Calculated properties

[r2SCAN] C vacancy with added 3 H near the interface of nitrided SiO2 on the polar faces of 4H-SiC, 3.8 Å deep on the 4H-SiC side of interface 1, nitrided SiO2/Si-face 4H-SiC(0001) (remark: one site in one model; one charge is only metastable; the same calculation in HSE06 missed its lab check): Et − Ev (+3/+1), 4H-SiC = -0.29 eV, Et − Ev (+2/+1), 4H-SiC = -1.27 eV